Q: What does DFT (r2SCAN) give for intermetallic Ce2Co15Al2 [No. 166]?
A: The theoretical E_gap is 0.0 eV.

Q: What does DD-r2SCANH with spin-orbit coupling give for cristobalite-type BAsO4?
A: The theoretical E_gap is 9.0 eV.